{"compound": "NbWIr6", "space_group": "P-6m2", "method": "DFT-HSE06", "formation energy [eV per atom]": -0.61}
{"compound": "Sc2GaAlN4", "space_group": "P4/mmm", "method": "DFT-r2SCAN", "formation energy [eV per atom]": -1.38}
{"compound": "Li2CaSi", "space_group": "F-43m", "method": "DFT-r2SCAN", "formation energy [eV per atom]": -0.30}
{"compound": "KCuI2", "space_group": "I-42d", "method": "DFT-HSE06", "formation energy [eV per atom]": -1.01}
{"compound": "Mg7Zn", "space_group": "P-6m2", "method": "BEEF-vdW", "formation energy [eV per atom]": -0.01}
{"compound": "K4ZnBiSb", "space_group": "R3m", "method": "r2SCAN+D3(BJ)", "formation energy [eV per atom]": -0.51}
{"compound": "La2OCl", "space_group": "R-3m", "method": "DFT-PBEsol", "formation energy [eV per atom]": -2.31}
{"compound": "Zr4AlGa", "space_group": "I422", "method": "SCAN", "remark": "doubtful: it includes the strain energy of another functional's geometry", "formation energy [eV per atom]": -0.47}
{"compound": "InYCu4", "space_group": "F-43m", "method": "MACE-MPA-0 (machine-learned potential)", "formation energy [eV per atom]": -0.28}
{"compound": "TiPt4Al", "space_group": "Cmmm", "method": "optB86b-vdW", "remark": "doubtful: it includes the strain energy of another functional's geometry", "formation energy [eV per atom]": -0.81}
{"compound": "In2Ga2P2SbAs", "space_group": "P2", "method": "DFT-HSE06", "formation energy [eV per atom]": -0.31}
{"compound": "Hg7S2Te5", "space_group": "R3m", "method": "DFT-PBEsol", "formation energy [eV per atom]": -0.13}
{"compound": "Sn3Ge8C", "space_group": "P3m1", "method": "AM05", "formation energy [eV per atom]": 0.35}
{"compound": "In2Al2PAs3", "space_group": "Cm", "method": "DFT-PBEsol", "formation energy [eV per atom]": -0.30}
{"compound": "CaPtN", "space_group": "P42/mmc", "method": "r2SCAN+rVV10", "formation energy [eV per atom]": -0.84}
{"compound": "SrMoF6", "space_group": "P312", "method": "DFT-PBEsol", "formation energy [eV per atom]": -2.99}